Si, O_i-Li_i pair, charge +1, Cs symmetry, local vibrational mode: the 2nd highest of 4 / HSE06 at r2SCAN's lattice / ω_harm (64-site cell, 1 k-point): 607 cm-1
amorphous SiO2 with 4.1 OH per nm², band of the rock of CH3 bonded to Si (the highest in wavenumber of 3 such; 2 modes per cell) at the reacting site after the step O-H* + O-SiMe2(NMe2)* → (O)2SiMe2* + HNMe2 (earlier: SiMe2(NMe2)2 binds at O-H and loses NMe2 as HNMe2), 1.5 nm² cell / PBEsol (remark: such values missed their lab check in r2SCAN+rVV10; one small patch, and a learned potential made the glass; the product may have lower forms) / intensity-weighted ⟨ν̃_harm⟩: 849 cm-1